First-principles data

Q: What does DFT-HSE06 give for a (110) slab of RuCoGaGe (ruthenium cobalt gallium germanide) (F-43m) (6.2 Å thick film) (remark: doubtful: it includes the strain energy of another functional's geometry)?
A: The surface energy is 1.44 J/m².

Task: estimate the DFT-r2SCAN result for the (100) surface of Rb2CaCl2I2 (I4/mmm) (8.0 Å film).
Answer: surface energy 0.22 J/m²

Task: estimate the PET-OMAD-S (machine-learned potential) result for Rb2N3I(100) surface (P4/mbm) (15.5 Å thick film).
Answer: surface energy 0.15 J/m²

Task: estimate the MACE-MPA-0 (machine-learned potential) result for a (11-20) slab of V2GaC (vanadium gallium carbide) (R3m) (8.7 Å thick film).
Answer: surface energy 2.57 J/m²

Q: What does DFT-PBEsol give for intermetallic Ir2ZnGa(110) surface (P4/mmm) (10.6 Å thick film)?
A: The surface energy is 2.05 J/m².

Task: estimate the DFT-PBEsol result for intermetallic TiV2Ir(110) surface (Ama2) (3.9 Å thick film).
Answer: surface energy 2.74 J/m²

Q: What does PET-OMat-S (machine-learned potential) give for ordered Cd0.2Zn0.8S0.4Se0.6(11-20) surface (R3m) (6.0 Å thick film)?
A: The surface energy is 0.34 J/m².

Task: estimate the PET-MAD-S 1.6 (machine-learned potential) result for intermetallic YScAuAg(110) surface (F-43m) (4.9 Å thick film).
Answer: surface energy 1.04 J/m²